Calculated properties

compound, symmetry, method, mean atomic volume [Å3/atom]
IrPSe, "Pmn2_1, #31", DFT-PBEsol, 16.8